Computed values

[PET-OMat-S (machine-learned potential)] Zr3MoCu2 in P4/mmm: bulk modulus K = 118 GPa
[DFT (PBEsol)] YCuAg in C2/m, No. 12: room-temperature resistivity = 17.5 micro-ohm cm
[DFT-LDA] BiSe₂S₃F in P1, No. 1: enthalpy of formation = -0.47 eV atom⁻¹
[DFT (PBEsol)] SrMgAl₂Ge₂ in P3̄m1, No. 164: DOS within ~0.2 eV of EF = 0.303 states/eV per atom, isotropically averaged Drude plasma energy = 5.778 eV, unscreened plasma energy in the basal plane = 6.783 eV, Drude ħω_p (c-axis component) = 2.849 eV, directionally averaged resistivity–mean free path product = 15.37 10⁻¹⁶ Ω m², (ρλ)_ab = 11.74 10⁻¹⁶ Ω m²
[HSE06 hybrid DFT] Ti3FeRh2 in P4/mmm (remark: doubtful: the cells may be in different spin or electronic states, so their differences needn't come from the stated change): C11 = 386.4 GPa, C12 = 85.78 GPa, C13 = 137.4 GPa, C33 = 351.2 GPa, C44 = -137.2 GPa
[r2SCAN meta-GGA] Ca5Mg in P-62m (remark: doubtful: the average over energy may be far from the value at the Fermi level itself, and can even change the other way): DOS within ~0.2 eV of EF = 0.939 states/eV per atom
[M06-2X] K₄CdP₂ in R3̄m, No. 166: calculated minimum direct band gap = 2.966 eV
[HSE06 hybrid DFT] B₃AlN₃As in Cm, No. 8: volume per atom = 8.7 Å^3/atom
[B1WC] MgHgTe2 in P3m1: calculated minimum direct band gap = 1.082 eV
[DFT-LDA] Sc₄AsSe₃ in Cmmm, No. 65: DOS within ~0.2 eV of EF = 0.463 states/eV per atom
[vdW-DF] RbAlSi in P6₃/mmc, No. 194: volume per atom = 31.9 Å^3/atom
[HSE06 hybrid DFT] Ta₅Ru in Cmmm, No. 65: enthalpy of formation = -0.25 eV atom⁻¹
[r2SCAN+rVV10] TiW₂NbC₂ in Pm, No. 6: enthalpy of formation = -0.46 eV atom⁻¹
[DFT (PBEsol)] MgIr₃ in Imm2, No. 44, biaxially strained by -0.75% in the (001) plane: lowest zone-center optical phonon frequency (negative if imaginary) = 122.8 cm-1
[OFR2] Ca₂CuN₂ in I4/mmm, No. 139: DOS within ~0.2 eV of EF = 0.692 states/eV per atom
[DFT-LDA] CsRbNa2Ti2O6 in Amm2: electron band mass = 1.38 mₑ
[DFT (PBEsol)] LaLuNb₂O₈ in Cm, No. 8, biaxially strained by -2% in the (001) plane: volume per atom = 12.9 Å^3/atom
[TASK] ZnSiP₂ (zinc silicon diphosphide) in Pna2₁, No. 33: calculated Eg = 2.23 eV; vs expt.: ZnSiP2 (chalcopyrite, I-42d): band gap = 2.05 eV (single crystal, 298 K, approximate value)
[HSE06+D3(BJ)] InGaTe₃ in Cmc2₁, No. 36, under uniaxial strain of +4.5% in the [100] direction (remark: without LO-TO splitting): maximum zone-center phonon frequency (no LO-TO splitting) = 243 cm-1
[DFT (PBEsol)] PbSnTe₂ in R3̄m, No. 166: enthalpy of formation = -0.33 eV atom⁻¹
[PET-OMat-S+D3(BJ) (machine-learned potential)] stannite copper cadmium germanium selenide in I4̄2m, No. 121, under uniaxial strain of -0.8% in the [100] direction: volume per atom = 22.8 Å^3/atom
[DFT (PBEsol)] Na4AuIBrCl in P2/m: electron band mass = 0.32 mₑ
[PET-MAD-S 1.6 (machine-learned potential)] InGaYP₃ in P6₃mc, No. 186: lowest zone-center optical phonon frequency (negative if imaginary) = -30.03 cm-1
[r2SCAN meta-GGA] Sc2ZrN3 in I4/mmm (remark: without LO-TO splitting): maximum zone-center phonon frequency (no LO-TO splitting) = 585 cm-1